{"compound": "ordered CdSiAs1.5P0.5", "space_group": "C2", "method": "r²SCAN", "electronic part of the relative permittivity at the r²SCAN level": 10.88}